Computed values

PET-MAD-S 1.6 (machine-learned potential) gives Al incorporated on the Ge sublattice in C₄GeSi₄Sn (Cm) (1 in 5) a substitutional energy of 0.38 eV.
HSE06 hybrid DFT predicts that S substituting for As (site 2 of 2) in In7As2Sb5 (P1) (1 in 4) (remark: doubtful) has a substitutional energy of 0.19 eV.
r2SCAN meta-GGA predicts that As incorporated on the Al sublattice in aluminum nitride (Fm3̄m) (1 in 27) has a substitutional energy of 7.29 eV.
N12 gives Se incorporated on the Ge sublattice in zirconium germanate (I4₁/a) (1 in 4) a substitutional energy of 4.62 eV.